{"formula": "In2Pt4LaCa", "sg": "P-6m2", "case": "(11-20)-oriented surface, 11.5 Å thin film", "xc": "r2SCAN+SOC", "N(E) within ~0.2 eV of E_F [states/eV per atom]": 0.406}
{"formula": "PtY5S4", "sg": "I4/mmm", "case": "(100)-oriented surface, 3.9 Å thin film", "xc": "PBEsol", "N(E) within ~0.2 eV of E_F [states/eV per atom]": 1.382}
{"formula": "AuCaSr2", "sg": "Pnma", "case": "(001)-oriented surface, 10.7 Å thin film", "xc": "PBEsol", "N(E) within ~0.2 eV of E_F [states/eV per atom]": 0.944}
{"formula": "MgCa2Ba", "case": "(110) slab, thickness t ≈ 12 Å (ordered-cell indices)", "xc": "MS0", "N(E) within ~0.2 eV of E_F [states/eV per atom]": 1.093}
{"formula": "AgPt", "case": "(10-11) slab, ~9 Å slab cut parallel to {20-21} of the hexagonal parent structure, with Zn occupying the outermost Ag sites", "xc": "r²SCAN", "N(E) within ~0.2 eV of E_F [states/eV per atom]": 0.673}
{"formula": "BaPdSn", "sg": "P213", "case": "(110) surface, 10.0 Å film", "xc": "MS-PBEl", "N(E) within ~0.2 eV of E_F [states/eV per atom]": 0.450}
{"formula": "CuNi3Y2", "sg": "P63/mmc", "case": "(10-10)-oriented surface, 4.4 Å thin film", "xc": "r²SCAN", "N(E) within ~0.2 eV of E_F [states/eV per atom]": 0.884}
{"formula": "Zn4Zr5Sc", "sg": "P4/mmm", "case": "(110)-oriented surface, 9.2 Å thin film", "xc": "HSE06", "N(E) within ~0.2 eV of E_F [states/eV per atom]": 0.670}
{"formula": "AgZrSc4", "sg": "P4/mmm", "case": "(101)-oriented surface, 9.3 Å thin film", "xc": "optB86b-vdW", "N(E) within ~0.2 eV of E_F [states/eV per atom]": 1.538}
{"formula": "SnCd4S5", "sg": "I4/mmm", "xc": "r²SCAN", "N(E) within ~0.2 eV of E_F [states/eV per atom]": 0.084}
{"formula": "WTi4", "sg": "P21/m", "case": "(010)-oriented surface, 9.1 Å thin film", "xc": "rev-vdW-DF2", "N(E) within ~0.2 eV of E_F [states/eV per atom]": 1.609}
{"formula": "InIr2Nb2", "sg": "P4/mbm", "xc": "rev-vdW-DF2", "N(E) within ~0.2 eV of E_F [states/eV per atom]": 0.529}
{"formula": "GaNiMgSr", "sg": "R3m", "case": "(11-20)-oriented surface, 8.5 Å thin film", "xc": "HSE12s", "N(E) within ~0.2 eV of E_F [states/eV per atom]": 0.537}
{"formula": "Bi2SnAu", "sg": "Pmmn", "case": "(100)-oriented surface, 3.9 Å thin film", "xc": "r²SCAN", "remark": "doubtful", "N(E) within ~0.2 eV of E_F [states/eV per atom]": 0.474}
{"formula": "Al5Ni2", "sg": "C2/c", "case": "(001)-oriented surface, 6.6 Å thin film", "xc": "HSE03", "N(E) within ~0.2 eV of E_F [states/eV per atom]": 0.348}
{"formula": "Y3PS2", "sg": "P-3m1", "xc": "BEEF-vdW", "N(E) within ~0.2 eV of E_F [states/eV per atom]": 0.384}
{"formula": "HfAuCuIn", "case": "(110) film, about 9 Å thick, with Ag for the outermost Cu", "xc": "PBEsol", "N(E) within ~0.2 eV of E_F [states/eV per atom]": 0.465}
{"formula": "RhScAs", "sg": "P-62m", "case": "(10-10)-oriented surface, 22.7 Å thin film", "xc": "r2SCAN+SOC", "N(E) within ~0.2 eV of E_F [states/eV per atom]": 0.658}
{"formula": "Au5Ta", "sg": "C2/m", "case": "(100)-oriented surface, 6.0 Å thin film", "xc": "vdW-DF3-opt1", "N(E) within ~0.2 eV of E_F [states/eV per atom]": 0.540}
{"formula": "Pt2SrGe", "sg": "P63/mmc", "case": "(10-10)-oriented surface, 11.3 Å thin film", "xc": "HSE06", "N(E) within ~0.2 eV of E_F [states/eV per atom]": 0.309}
{"formula": "Ag3PtMg2O6", "case": "(010) slab, ~14 Å slab cut parallel to {11-20} of the hexagonal parent structure, with Ba occupying the outermost Mg sites", "xc": "HSE06", "N(E) within ~0.2 eV of E_F [states/eV per atom]": 0.375}
{"formula": "W4Ta", "sg": "I4/m", "xc": "PBEsol", "N(E) within ~0.2 eV of E_F [states/eV per atom]": 0.369}
{"formula": "titanium monoaluminide", "sg": "R-3m", "xc": "v2-sregTM", "N(E) within ~0.2 eV of E_F [states/eV per atom]": 1.111, "mean carrier speed at the Fermi energy [10⁵ m/s]": 3.078}
{"formula": "Ag3Y3Si2Ge", "sg": "P-62m", "case": "(10-10)-oriented surface, 18.1 Å thin film", "xc": "r²SCAN", "N(E) within ~0.2 eV of E_F [states/eV per atom]": 0.196}